Calculated properties

Within HSE06 (partly with r2SCAN force constants) + T-matrix and Boltzmann transport, indium incorporated on the silicon sublattice in 3C-SiC (charge -1, no free-carrier scattering, 1e20 defects/cm³) (remark: the same calculation in r2SCAN missed its lab check on dopants that give free carriers; may not be converged in the phonon mesh; from a small supercell, whose images affect the defect strongly) is found to have a lattice thermal conductivity κL at 300 K in the mass-only approximation for defect scattering of 218 W m⁻¹ K⁻¹.